Calculated properties

According to DFT (LDA), ordered WSe$_{0.5}$Te$_{1.5}$ (P3m1) (+2.4% biaxial strain in the (0001) plane) has a calculated bandgap of 0.4 eV.

According to GFN1-xTB (tight binding), Al2GaP2As (P3m1) has a V/N of 22 Å^3/atom.